[r2SCAN shifted to the HSE06 gap] A-Nd2O3: RI (long-wavelength limit) = 2.03, electronic contribution to the dielectric constant = 4.11, index of refraction at 589 nm = 2.07, Δn (long-wavelength limit) = 0.031, birefringence Δn at 589 nm = 0.032, Abbe number = 40 [observed: refractive index 2 (at 589 nm)]
[r2SCAN shifted to the HSE06 gap] TlYSi2O6 in #15: RI (long-wavelength limit) = 1.86, electronic contribution to the dielectric constant = 3.45, index of refraction at 589 nm = 1.89, Δn (long-wavelength limit) = 0.054, birefringence Δn at 589 nm = 0.060, Abbe number = 37
[r2SCAN shifted to the HSE06 gap] Li2Cu2PuS4 in #12: RI (long-wavelength limit) = 2.93, electronic contribution to the dielectric constant = 8.57, index of refraction at 589 nm = 2.33, Δn (long-wavelength limit) = 0.828, birefringence Δn at 589 nm = 0.356, direct absorption onset at α = 1 μm⁻¹ = 1.15 eV
[r2SCAN+rVV10 shifted to the HSE06 gap] C15H14N2O4 in #15: RI (long-wavelength limit) = 1.72, electronic contribution to the dielectric constant = 2.95, index of refraction at 589 nm = 1.75, Δn (long-wavelength limit) = 0.155, birefringence Δn at 589 nm = 0.164, Abbe number = 29
[r2SCAN+U shifted to the HSE06 gap] Co2In2O7 in #141: RI (long-wavelength limit) = 2.79, electronic contribution to the dielectric constant = 7.76, index of refraction at 589 nm = 3.25, Δn (long-wavelength limit) = 0.064, birefringence Δn at 589 nm = 0.201, direct absorption onset at α = 1 μm⁻¹ = 2.16 eV
[r2SCAN+rVV10 shifted to the HSE06 gap] Li6PbI8 in Fm-3m: RI (long-wavelength limit) = 2.14, electronic contribution to the dielectric constant = 4.59, index of refraction at 589 nm = 2.24, Abbe number = 17, direct absorption onset at α = 1 μm⁻¹ = 4.04 eV, calculated absorption onset energy minus bandgap = 0.36 eV
[r2SCAN shifted to the HSE06 gap + SOC] RaCeO3 in #74: RI (long-wavelength limit) = 2.07, electronic contribution to the dielectric constant = 4.28, index of refraction at 589 nm = 2.13, Δn (long-wavelength limit) = 0.015, birefringence Δn at 589 nm = 0.016, Abbe number = 25
[r2SCAN+rVV10 shifted to the HSE06 gap] C19H14Cl2O3 in #4: RI (long-wavelength limit) = 1.76, electronic contribution to the dielectric constant = 3.10, index of refraction at 589 nm = 1.81, Δn (long-wavelength limit) = 0.238, birefringence Δn at 589 nm = 0.270, Abbe number = 24
[r2SCAN+rVV10 shifted to the HSE06 gap] Sr5P4 in #64: RI (long-wavelength limit) = 2.70, electronic contribution to the dielectric constant = 7.27, index of refraction at 589 nm = 3.15, Δn (long-wavelength limit) = 0.035, birefringence Δn at 589 nm = 0.132, direct absorption onset at α = 1 μm⁻¹ = 1.96 eV
[r2SCAN+rVV10 shifted to the HSE06 gap] C14H8Cl2N2O2 in #14: RI (long-wavelength limit) = 1.90, electronic contribution to the dielectric constant = 3.61, index of refraction at 589 nm = 1.99, Δn (long-wavelength limit) = 0.481, birefringence Δn at 589 nm = 0.589, Abbe number = 12
[r2SCAN+U+rVV10 shifted to the HSE06 gap] MnAl2I8 in #12: RI (long-wavelength limit) = 2.04, electronic contribution to the dielectric constant = 4.15, index of refraction at 589 nm = 2.11, Δn (long-wavelength limit) = 0.074, birefringence Δn at 589 nm = 0.088, Abbe number = 20
[r2SCAN+rVV10 shifted to the HSE06 gap] Rb2UO2Cl4 in #12: RI (long-wavelength limit) = 1.73, electronic contribution to the dielectric constant = 2.98, index of refraction at 589 nm = 1.76, Δn (long-wavelength limit) = 0.028, birefringence Δn at 589 nm = 0.046, Abbe number = 32